Computed values

formula	functional	energy relative to the starting structure [eV]
Si: silicon with 3 As added and 2 Si removed, in charge state +2, structure dc3a35	PBEsol	-0.19